Task: estimate the DFT (PBEsol) result for the (110) surface of Ba2ZnSn [Fm-3m] (5.8 Å film).
Answer: electron work function 2.5 eV

Task: estimate the HSE03 result for the SnAu2Y2 (101) surface [#136] (10.7 Å thick film).
Answer: electron work function 3.6 eV

Q: What does vdW-DF3-opt2 give for the Rh3Nb2Mg (101) surface [#123] (11.2 Å thick film)?
A: The electron work function is 4.4 eV.

Q: What does HISS give for the CuS2 (11-20) surface [#166] (12.7 Å thick film)?
A: The electron work function is 5.7 eV.

Q: What does DFT (r2SCAN) give for the Zn2Ni3Ti (10-10) surface [#164] (7.1 Å thick film)?
A: The electron work function is 4.0 eV.

Q: What does DFT (PBEsol) give for the NbSiC2 (100) surface [#31] (7.9 Å thick film)?
A: The electron work function is 4.3 eV.

Task: estimate the r²SCAN+SOC result for the RuV2Ti (110) surface [#216] (8.5 Å thick film).
Answer: electron work function 4.5 eV

Task: estimate the hybrid DFT (HSE06) result for the Rh3MnZr4 (110) surface [#123] (9.1 Å thick film).
Answer: electron work function 4.0 eV

Task: estimate the r²SCAN+rVV10 result for the Fe4Mo (101) surface [#87] (7.9 Å thick film) (remark: doubtful).
Answer: electron work function 4.3 eV

Q: What does HISS give for the Mo2CSi (11-20) surface [#187] (7.4 Å thick film)?
A: The electron work function is 4.3 eV.

Q: What does HISS give for the CuAgBaSb2 (100) surface [#129] (9.4 Å thick film)?
A: The electron work function is 4.2 eV.

Q: What does DFT (PBEsol) give for the (100) surface of WPt2Ni [I4/mmm] (9.5 Å film)?
A: The electron work function is 5.4 eV.

Task: estimate the DFT (PBEsol) result for the (100) surface of TiVC [I-4m2] (6.2 Å film).
Answer: electron work function 3.8 eV

Task: estimate the hybrid DFT (HSE06) result for the InY5Te4 (001) surface [#87] (9.1 Å thick film).
Answer: electron work function 3.1 eV

Task: estimate the hybrid DFT (HSE06) result for the AgPtLa2Mg4 (110) surface [#38] (7.8 Å thick film).
Answer: electron work function 3.4 eV

Task: estimate the v2-sregTM result for the Ni2Ti3Si4 (001) surface [#12] (20.4 Å thick film).
Answer: electron work function 3.9 eV

Q: What does DFT (r2SCAN) give for the Al3Pd4Ti (11-20) surface [#166] (6.5 Å thick film)?
A: The electron work function is 4.6 eV.

Task: estimate the DFT (PBEsol) result for the Sn3CuAu (100) surface [#2] (7.7 Å thick film).
Answer: electron work function 4.2 eV

Task: estimate the DFT (PBEsol) result for the Mo4VGe3 (101) surface [#140] (8.7 Å thick film).
Answer: electron work function 4.4 eV

Task: estimate the DFT (r2SCAN) result for the Ti2ZrHf6 (10-10) surface [#191] (4.2 Å thick film).
Answer: electron work function 3.5 eV

Task: estimate the hybrid DFT (HSE06) result for the Cu9Ag (101) surface [#123] (7.7 Å thick film).
Answer: electron work function 4.3 eV

Task: estimate the DFT (r2SCAN) result for the PdRh2La2 (101) surface [#127] (6.9 Å thick film).
Answer: electron work function 2.7 eV

Q: What does DFT (r2SCAN) give for a (110) film of Ru2Rh2NiAl5 (about 8 Å thick, with Pt for the outermost Ru)?
A: The electron work function is 5.0 eV.

Task: estimate the BEEF-vdW result for the PdIr4Sc5 (110) surface [#123] (8.9 Å thick film).
Answer: electron work function 4.2 eV

Q: What does v2-sregTM give for the AuNb3 (110) surface [#123] (11.9 Å thick film)?
A: The electron work function is 4.5 eV.

Q: What does hybrid DFT (HSE06) give for the Sn2Pd4Ca3 (010) surface [#12] (6.8 Å thick film)?
A: The electron work function is 3.5 eV.

Task: estimate the DFT (PBEsol) result for the MoV (100) surface [#59] (9.2 Å thick film).
Answer: electron work function 4.2 eV

Task: estimate the DFT (r2SCAN) result for the (110) surface of NpTe [Fm-3m] (10.8 Å film).
Answer: electron work function 3.0 eV

Task: estimate the hybrid DFT (HSE06) result for a (001) film of Au4Cu2Zn3 (about 12 Å thick (on the ordered crystal's own axes), with Cd for the outermost Au).
Answer: electron work function 4.1 eV

Q: What does hybrid DFT (HSE06) give for the ordered SrMg0.5Zn0.5 (11-20) surface [#160] (9.5 Å thick film)?
A: The electron work function is 2.9 eV.

Task: estimate the BEEF-vdW result for the (110) surface of Ca3PbH2 [Cmcm] (6.9 Å film).
Answer: electron work function 3.1 eV

Task: estimate the N12 result for the MoZr2HfC4 (11-20) surface [#160] (8.1 Å thick film).
Answer: electron work function 3.2 eV